Calculated properties

Compound	Symmetry	System	Method	Average volume per atom [Å³/atom]
tetragonal intermetallic Ti2Co2Ag	P4/mbm, no. 127	-	PET-OMat-S (machine-learned potential)	14.1
monoclinic ordered Ge0.5Si0.5O2	Cm, no. 8	Cm order with 75% unlike pairs	DFT-PBEsol	18.6
monoclinic intermetallic RhCo2Ni8	C2/m, no. 12	-2.4% biaxial strain in the (010) plane	DFT-PBEsol	10.5
orthorhombic intermetallic BaRu2Ga5	Immm, no. 71	-	DFT-r2SCAN	21.0
cubic barium tin fluoride BaSnF6	Fm-3m, no. 225	-1.6% biaxial strain in the (111) plane	DFT-PBEsol	23.3
tetragonal ordered Hf0.2Ti0.8N	I4/mmm, no. 139	-	DFT-PBEsol	9.8
RbCdBiBr6	P312	-	TM	37.6
monoclinic zirconium molybdenum tin selenide ZrMo2SnSe8	P2/m, no. 10	at 2 GPa	rev-vdW-DF2	21.8
orthorhombic strontium zinc silicide SrZnSi	Pnma, no. 62	-	MACE-MPA-0 (machine-learned potential)	22.4
hexagonal intermetallic Sr2Zn3Al	P-6m2, no. 187	-1% biaxial strain in the (11-20) plane	DFT-PBEsol	24.3
rhombohedral LaCaPS	R-3m, no. 166	-	DFT-r2SCAN	27.3
monoclinic intermetallic Ni7PtAl4	Pm, no. 6	-	DFT-PBEsol	11.6